Computed values

| Compound | Space group | System | Method | Result |
|---|---|---|---|---|
| Rh3Pb2Se2 | R-3m | - | r²SCAN | formation enthalpy -0.39 eV per atom |
| Ge₂O₃ | No. 63 | - | HSE06@PBE | theoretical energy gap 3.40 eV |
| LaMn₂SbBi | No. 156 | - | DFT-LDA | theoretical energy gap 0.00 eV |
| KCa4AsO3 | P-6m2 | -3% biaxial strain in the (10-10) plane | GGA-PBEsol | m_e* 0.38 mₑ |